1. ScGe2SbSe5 (P3m1), +3% uniaxial strain along [1-100]: rev-vdW-DF2 energy relative to the unstrained cell 3.695 meV/atom, uniaxial stress, positive in tension 1.471 GPa
2. GeBiSbTe4, nanosheet, uniaxial strain of -1.5% parallel to the shortest primitive vector: PBEsol energy relative to the unstrained cell 1.374 meV/atom, uniaxial stress, positive in tension -1.278 N/m
3. Pb6SnSe7 (I4/mmm), +2% uniaxial strain along [001], other dimensions held: PBE energy relative to the unstrained cell 3.929 meV/atom, uniaxial stress, positive in tension 2.024 GPa
4. 4H-Ge, +3% biaxial strain in the (0001) plane, other dimensions held: PBEsol energy relative to the unstrained cell 20.47 meV/atom, mean in-plane stress, positive in tension 4.442 GPa